First-principles data

Task: estimate the rev-vdW-DF2 result for dissociation of adsorbed HCO into CH* and O* on Si-terminated t-MoSi2(112) (tetragonal).
Answer: length of the breaking C-O bond in the transition state 2.09 Å, transition-state imaginary-mode wavenumber with immobile slab atoms, sign dropped 291 cm⁻¹, net atomic Bader charges summed over the adsorbate in the transition state -2.27 e and zero-point energy contribution to the forward activation barrier -0.05 eV

Task: estimate the rev-vdW-DF2 result for the reaction COH* → OH* + C* on Al/Rh-terminated RhAl(110).
Answer: length of the breaking C-O bond in the transition state 1.92 Å, transition-state imaginary-mode wavenumber with immobile slab atoms, sign dropped 257 cm⁻¹, net atomic Bader charges summed over the adsorbate in the transition state -1.03 e and zero-point energy contribution to the forward activation barrier -0.06 eV

Q: What does rev-vdW-DF2 give for scission of surface-bound CH3OH into surface-bound CH3 and OH on Mo(110) predosed with Br to 6.2 atoms/nm² (surface cell area 1.12 nm²) (remark: a structure isn't fully relaxed)?
A: The length of the breaking C-O bond in the transition state is 2.16 Å, the transition-state imaginary-mode wavenumber with immobile slab atoms, sign dropped is 378 cm⁻¹, the net atomic Bader charges summed over the adsorbate in the transition state is -0.44 e and the zero-point energy contribution to the forward activation barrier is -0.18 eV.

Task: estimate the rev-vdW-DF2 result for the reaction CH3C(O)2CHC(CH3)O* → acac* + O* on Co(0001) (acac: acetylacetonate).
Answer: length of the breaking C-O bond in the transition state 1.76 Å, transition-state imaginary-mode wavenumber with immobile slab atoms, sign dropped 318 cm⁻¹, net atomic Bader charges summed over the adsorbate in the transition state -1.80 e and zero-point energy contribution to the forward activation barrier -0.02 eV

Q: What does rev-vdW-DF2 give for the surface reaction CHOH_ads → CH_ads + OH_ads on tetragonal WSi2(112), Si termination?
A: The length of the breaking C-O bond in the transition state is 1.77 Å, the transition-state imaginary-mode wavenumber with immobile slab atoms, sign dropped is 333 cm⁻¹, the net atomic Bader charges summed over the adsorbate in the transition state is -1.43 e and the zero-point energy contribution to the forward activation barrier is -0.04 eV.

Q: What does rev-vdW-DF2 give for the reaction CO* → C* + O* on Ni/Si-terminated NiSi(010) (axes b < a < c)?
A: The length of the breaking C-O bond in the transition state is 2.09 Å, the transition-state imaginary-mode wavenumber with immobile slab atoms, sign dropped is 279 cm⁻¹, the net atomic Bader charges summed over the adsorbate in the transition state is -2.48 e and the zero-point energy contribution to the forward activation barrier is -0.06 eV.

Task: estimate the rev-vdW-DF2 result for the surface reaction CHCO_ads → CHC_ads + O_ads on single-crystal Ru(0001).
Answer: length of the breaking C-O bond in the transition state 1.81 Å, transition-state imaginary-mode wavenumber with immobile slab atoms, sign dropped 529 cm⁻¹, net atomic Bader charges summed over the adsorbate in the transition state -1.15 e and zero-point energy contribution to the forward activation barrier -0.04 eV

Q: What does rev-vdW-DF2 give for the reaction CHOH* → CH* + OH* on Cu(111)?
A: The length of the breaking C-O bond in the transition state is 1.97 Å, the transition-state imaginary-mode wavenumber with immobile slab atoms, sign dropped is 358 cm⁻¹, the net atomic Bader charges summed over the adsorbate in the transition state is -0.76 e and the zero-point energy contribution to the forward activation barrier is -0.10 eV.

Task: estimate the rev-vdW-DF2 result for the surface reaction COH_ads → OH_ads + C_ads over Rh(111).
Answer: length of the breaking C-O bond in the transition state 2.10 Å, transition-state imaginary-mode wavenumber with immobile slab atoms, sign dropped 205 cm⁻¹, net atomic Bader charges summed over the adsorbate in the transition state -0.61 e and zero-point energy contribution to the forward activation barrier -0.05 eV

Task: estimate the rev-vdW-DF2 result for the surface dissociation step CO(ad) → C(ad) + O(ad) on CoSi2(110), Co/Si termination (remark: a much lower path may exist).
Answer: length of the breaking C-O bond in the transition state 1.78 Å, transition-state imaginary-mode wavenumber with immobile slab atoms, sign dropped 436 cm⁻¹, net atomic Bader charges summed over the adsorbate in the transition state -2.08 e and zero-point energy contribution to the forward activation barrier -0.07 eV

Task: estimate the rev-vdW-DF2 result for the reaction CH3O* → CH3* + O* on N/Ti-terminated TiN(100) (remark: a structure isn't fully relaxed).
Answer: length of the breaking C-O bond in the transition state 2.00 Å, transition-state imaginary-mode wavenumber with immobile slab atoms, sign dropped 596 cm⁻¹, net atomic Bader charges summed over the adsorbate in the transition state -0.87 e and zero-point energy contribution to the forward activation barrier -0.12 eV

Q: What does rev-vdW-DF2 give for the reaction CH2CHCH(CH2)O* → CH2CHCHCH2* + O* on Ir(111)?
A: The length of the breaking C-O bond in the transition state is 1.93 Å, the transition-state imaginary-mode wavenumber with immobile slab atoms, sign dropped is 433 cm⁻¹, the net atomic Bader charges summed over the adsorbate in the transition state is -0.73 e and the zero-point energy contribution to the forward activation barrier is -0.05 eV.

Task: estimate the rev-vdW-DF2 result for HCO* ⟶ CH* + O* at the Si-terminated (011) facet of RhSi (MnP structure type, lattice constants b < a < c).
Answer: length of the breaking C-O bond in the transition state 2.31 Å, transition-state imaginary-mode wavenumber with immobile slab atoms, sign dropped 215 cm⁻¹, net atomic Bader charges summed over the adsorbate in the transition state -1.96 e and zero-point energy contribution to the forward activation barrier -0.07 eV

Task: estimate the rev-vdW-DF2 result for the reaction COH* → OH* + C* on Si/Ti-terminated C54-TiSi2(131) (axes a < b < c) (remark: the surface itself rearranges).
Answer: length of the breaking C-O bond in the transition state 1.85 Å, transition-state imaginary-mode wavenumber with immobile slab atoms, sign dropped 399 cm⁻¹, net atomic Bader charges summed over the adsorbate in the transition state -2.17 e and zero-point energy contribution to the forward activation barrier -0.07 eV